Calculated properties

Q: What does optB88-vdW//rev-vdW-DF2 give for the reaction WCl5(g) + 9/2 SiH4(g) → WSi2(s) + 5/2 SiCl2(g) + 9 H2(g) (remark: this method missed its lab check, putting depositions too far uphill)?
A: The reaction energy (electronic) is -0.49 eV, the Gibbs free energy change at 200 °C for gaseous reactants and products each at 1 bar is -4.18 eV, the Gibbs free energy change at 300 °C for gaseous reactants and products each at 1 bar is -4.87 eV and the Gibbs free energy change at 400 °C for gaseous reactants and products each at 1 bar is -5.57 eV.

Q: What does RPBE on r2SCAN geometries give for Cu_Ir at the (110) APB in IrAl [Pm-3m] (1/2[1-11] translation, with the structure then moved off ideal parallel to the fault plane) (remark: not checked against measurements; the reference site may not be converged)?
A: The E_seg at the site nearest the fault plane, negative for binding is -0.418 eV.

Q: What does transition-state theory on HSE06-D3(BJ)//r2SCAN+rVV10 give for the reaction [C2H3O2]* + HfCl4 → Cl* + [C2H3O2]HfCl3* at a full inhibitor layer of acetic acid (bound by AcOH + OH* → C2H3O2* + H2O; 6.7 per nm²), less one molecule per cell, on amorphous HfO2 with 6.7 OH per nm² (1.19 nm² cell, gas at 10 Pa) (remark: not checked against measurements; an unconfirmed saddle; one patch of a glass that a learned potential made; with estimated vibrations)?
A: The kB T² d ln k/dT for the reaction from the adsorbed state at 250 °C is 1.57 eV, the log10 of the surface reaction rate constant relative to the adsorbed state, k in s⁻¹, T = 250 °C is -2.0 and the log10 of the site-normalised forward rate (s⁻¹) at 250 °C, reverse step neglected is -2.0.

Task: estimate the ωB97M-V//ωB97X-D3(BJ) result for the gas-phase dissociation BCl2(OH2)⁺ → BCl2 + H2O⁺ (remark: not checked against measurements).
Answer: energy change on dissociation at 0 K 7.26 eV